- vanadium nickel selenide (VNi3Se4) (P-42m), biaxially strained by +1% in the (001) plane: DFT (r2SCAN) density of states within about 0.2 eV of the Fermi level 1.030 states/eV per atom, energy relative to the unstrained cell 0.907 meV/atom, mean in-plane stress, positive in tension 0.745 GPa
- calcium hydride (CaH2) (P42/mnm): OFR2 median energy of the optical transitions 6.750 eV, energy relative to the P63/mmc structure 75.67 meV/atom
- Hf2SnS2Se4 (P3m1), at 2 GPa: r2SCAN+D3(BJ) mean electron effective mass 0.44 electron masses
- awaruite (Ni3Fe), biaxially strained by +4.5% in the (111) plane: DFT (r2SCAN) lattice constant a 3.592 Å, density 8.332 g/cm³, mean distance to the nearest neighbour 2.483 Å, shortest distance from Ni to its first shell of neighbours 2.483 Å, longest distance from Ni to its first shell of neighbours 2.596 Å, strain normal to the (111) plane -2.449 % [measured: unstrained Ni3Fe (cP4, Pm-3m): a = 3.55 Å]
- Co4PtNi4 (I4/mmm): rMS-RPBEl density of states within about 0.2 eV of the Fermi level 0.847 states/eV per atom, spin polarisation near the Fermi level -62.63 %, largest spin moment on one atom 1.903 μB
- GeZrF6 (Cmme): HLE16 (remark: doubtful) hole mass (harmonic mean over directions) 2.164 m_e
- barium titanium phosphide (BaTiP2) (R-3m): WC density of states within about 0.2 eV of the Fermi level 0.284 states/eV per atom, mean Fermi velocity 4.807 10⁵ m/s
- H2VO3 (C2/c), (001)-layered antiferromagnetic order: HSE06+D3(BJ) net magnetic moment 0.00 μB per atom
- molybdenum carbide (Mo2C) (I4/mcm): rev-vdW-DF2 volume 11.7 Å³ per atom
- zirconium niobium aluminum carbide (Zr3NbAl2C2) (P3m1): DFT (r2SCAN) density of states within about 0.2 eV of the Fermi level 0.365 states/eV per atom, shear modulus (Hill average) 101.7 GPa, Young's modulus (Hill average) 246.4 GPa, elastic constant C11 276.7 GPa, elastic constant C12 65.65 GPa, elastic constant C13 87.46 GPa
- Sc2InB2N5 (P-1): SevenNet-l3i5+D3(BJ) (machine-learned potential) bulk modulus 174 GPa
- Zn4P6N12S (I-43m): GW (G₀W₀@r2SCAN) calculated band gap 6.00 eV
- Sc3Cu4 intermetallic (I4/mmm), biaxially strained by -1.6% in the (001) plane: GAM density of states within about 0.2 eV of the Fermi level 0.826 states/eV per atom, spin polarisation near the Fermi level 13.31 %, largest spin moment on one atom 0.124 μB
- hcp Ar, at a pressure of 4 GPa: MS1 mean electron effective mass 0.50 electron masses [measured: Ar (solid, Fm-3m) at ambient pressure: electron mass = 0.5 m_e (from Wannier series of Xe impurity, impurity exciton spectra)]
- MgMn2PbO6 (R3): MVS density of states within about 0.2 eV of the Fermi level 0.279 states/eV per atom, spin polarisation near the Fermi level 24.65 %, largest spin moment on one atom 3.483 μB
- In3Al2PSb4 (C2): DFT (r2SCAN) mean electron effective mass 0.06 electron masses
- cobalt nickel vanadium antimonide (CoNiV2Sb4) (P-3m1), biaxially strained by -0.75% in the (0001) plane: DFT (PBEsol) volume 17.7 Å³ per atom
- CO2 (Pbcn), at a pressure of 4.5 GPa: HSE06+D3 lowest optical phonon at the zone centre (negative if imaginary) -43.45 cm⁻¹
- TaNb2W4Mo intermetallic (R-3m): DFT (PBEsol) bulk modulus 266 GPa
- iron aluminum silicide (Fe9Al2Si) (P-3m1): DFT (r2SCAN) volume 11.9 Å³ per atom
- magnesium lead tin telluride (Mg2PbSnTe4) (P2/m): DFT (r2SCAN) volume 30.1 Å³ per atom
- VCoCd2 (P4/mmm): PBEsol+DMFT calculated band gap 0.00 eV
- Ge2Sb2Se5 (P3m1): rev-vdW-DF2 volume 24.9 Å³ per atom
- bismuth fluoride (BiF3) (P63/mmc): hybrid DFT (HSE06) calculated band gap 6.78 eV